DFT results

Sc substituting for Ga paired with O substituting for N at the 180° domain wall on (10-10) in wurtzite GaN, zigzag 180° wall of IDB* type, supercell charge +1, defect coordinates (0.333, 0.667, 0), (0.333, 0.667, -0.5) in the cell of the non-polar parent, A = 99 Å² per defect / r²SCAN+rVV10 / shortest bond of Sc (at its best place at the wall) 2.03 Å / Bader charge of Sc (at its best place at the wall) 1.92 e / shortest bond of O (at its best place at the wall) 2.01 Å / Bader charge of O (at its best place at the wall) -1.37 e / shortest bond of Sc (in its preferred domain) 2.03 Å / Bader charge of Sc (in its preferred domain) 1.92 e
α-cristobalite SiO2(101) at a hydroxyl coverage of 4.9 nm⁻² (one OH per silanol Si), reaction O-TaCl4* + H → O-TaCl3* + HCl (ligand's removal by a hydrogen atom; following O-H* + TaCl5 → O-TaCl4* + HCl; the grafted Ta is bonded to one O and one OH of the surface), 1.63 nm² surface cell / r²SCAN+rVV10 (remark: charges from the smooth valence density) / Bader charge of the reacting Ta atom at the transition state 2.64 e / Bader charge of the reacting Cl atom at the transition state -0.45 e / Bader charge of the reacting H atom at the transition state 0.05 e
Si_3≡Si• centre near the interface of SiO2 on Si0.75Ge0.25(001) strained to Si, 0.8 Å into the Si0.75Ge0.25 from interface 2, total charge 0, reaction: Si-H + H′2 → Si-H′ + HH′ / HSE06 + transition-state theory with a kT/h prefactor (remark: one path at one site in one model; this method missed its lab check) / log10 of the zero-point-corrected forward rate per second (at 125 °C) -17.8 / log10 of the zero-point-corrected forward rate per second (at 400 °C) -5.0 / log10 of the zero-point-corrected reverse rate per second (at 125 °C) -17.8 / log10 of the zero-point-corrected reverse rate per second (at 400 °C) -5.0
H_i in the interfacial region of SiO2 on Si(111), 2.0 Å into the amorphous SiO2 from interface 2, bonded to 1 O at charge +1, bonded to 1 H at charge -1, Fermi level at the VBM of Si, against H2 molecules / HSE06 (remark: one site in one model; the defect moves or rebonds away from this site; not checked against measurements) / formation energy (charge 0) 1.31 eV / formation energy (charge -1) 2.32 eV
bare W(100) surface, one impact of a neutral 8 eV He atom, incidence: normal, impact parameters: 0.93 Å (first-layer W) and 1.44 Å (W, 1.5 Å deep), slab temperature: 0 K, depth origin: topmost host atom, positive downward / r²SCAN molecular dynamics (remark: one trajectory, not a mean) / kinetic energy of the slab (at 90.5 fs) 0.11 eV
[HfCl2(OH)4]²⁻ dissolved in water, singlet octahedral complex / ωB97M-V/SMD//B3LYP-D4 with no outer waters / Wiberg bond order from Hf to Cl 0.51 / lowest Wiberg bond order from Hf to hydroxide 0.70 / highest Wiberg bond order from Hf to hydroxide 0.75
surface step Ti(CH3)Cl3* + SiH3* → Ti(CH3)Cl2* + SiH3Cl* on the silicon-terminated (111) face of C54 TiSi2 / harmonic transition-state theory on rev-vdW-DF2 (remark: this method missed its lab check on barriers) / log10 of the forward rate constant in s⁻¹ (200 °C, per site at unit coverages) 1.6 / log10 of the forward rate constant in s⁻¹ (300 °C, per site at unit coverages) 3.6 / log10 of the forward rate constant in s⁻¹ (400 °C, per site at unit coverages) 5.0
gas-phase dissociative ionization e⁻ + SiH2(nBu) → SiH(nBu)⁺ + H + 2 e⁻ / r²SCAN-D4//ωB97X-D3(BJ) (remark: not checked against measurements) / thermochemical threshold energy at 0 K 10.30 eV
a 2-atom Cu cluster on bare θ-TaN(0001), ending in Ta, lowest form found, unreacted with the surface / r²SCAN+rVV10 (remark: this method missed its lab check; the program warned about an electronic state; the slab's magnetism may be an artefact) / binding energy per atom against isolated adatoms (positive if bound) 0.05 eV / energy to detach one atom as an isolated adatom 0.09 eV / energy per atom relative to the bulk metal -0.08 eV / binding energy per atom against free atoms (positive if bound) 4.22 eV
molybdenite (molybdenum disulphide) (No. 194), C–Cl complex (C_S–Cl_S), 2H polytype, at the measured lattice, charge -1, C3v symmetry, atom: the defect's C, with 3 Mo as neighbours / r2SCAN / single-atom (Einstein) wavenumber (stiffest axis, with all other atoms held) 631 cm-1 / single-atom (Einstein) wavenumber (middle axis, with all other atoms held) 622 cm-1 / single-atom (Einstein) wavenumber (softest axis, with all other atoms held) 576 cm-1
zinc blende Al0.75Sc0.25N with Ca on 4.17% of the cation sites and Zr on 4.17% of the cation sites, stress-free, one quasi-random Al32Sc12Zr2Ca2N48 cell / r²SCAN+rVV10 / volume per cation site 23.55 Å³
tantalum (No. 229) / rev-vdW-DF2 / highest phonon frequency, without LO-TO splitting 167 cm-1 / zero-point energy 0.021 eV/atom / vibrational entropy at 298 K per mole of formula units 41.6 J/(mol K)
reaction Ru(acac)2* → Ru(CH3C(O)CC(CH3)O)(acac)* + H* on Ru/Si-terminated CsCl-type RuSi(110), acac: acetylacetonate / RPBE//rev-vdW-DF2 / activation barrier from the adsorbed reactant 2.15 eV
gas-phase reaction AlMe2(OH) → AlMe(OH) + Me / a collision-limit estimate on ωB97M-V//PBE0-D3(BJ) (remark: not checked against measurements) / log10 of an upper bound on the high-pressure rate constant in s⁻¹ (200 °C) -21.3 / log10 of an upper bound on the high-pressure rate constant in s⁻¹ (300 °C) -14.5 / log10 of an upper bound on the high-pressure rate constant in s⁻¹ (400 °C) -9.7
near-interface V_O in a HfO2/SiO2/Si(110) heterostructure, 0.6 Å into the amorphous SiO2 from interface 2, the first interface of SiO2 with HfO2, at a site bonded to 2 Hf + 1 Si / HSE06 (remark: one site in one model; a metastable level; not converged with the cell's size; this method missed its lab check) / transition level above valence band of Si (+1/0) 0.55 eV / transition level below conduction band of Si (+1/0) 0.57 eV / transition level above valence band of amorphous SiO2 (+1/0) 4.25 eV / transition level below conduction band of amorphous SiO2 (+1/0) 3.22 eV / transition level above valence band of amorphous HfO2 (+1/0) 3.41 eV / transition level below conduction band of amorphous HfO2 (+1/0) 2.15 eV
H-covered 4H-SiC(000-1) surface with steps one bilayer high, reaction NH3(g) + H* → NH2* + H2(g) (exchange with a surface group; the two bonds swap partners) at a surface Si atom at a step's edge, surface cell area 2.62 nm² / RPBE//r²SCAN+rVV10 (remark: not checked against measurements) / activation barrier (from the adsorbed state) 2.71 eV / transition-state energy (relative to the separated reactants) 2.74 eV / reverse barrier (from the adsorbed products) 2.71 eV / overall barrier (largest rise from any state to a later one, desorption included) 2.74 eV